DFT results

compound  symmetry  case  functional  total spin magnetic moment of the cell [Bohr magnetons]  highest spin magnetic moment among all atomic sites [Bohr magnetons]
ZnNi2O4  I41/a  Li substituting for Zn, 1 in 4  DFT-HSE06  7  0.868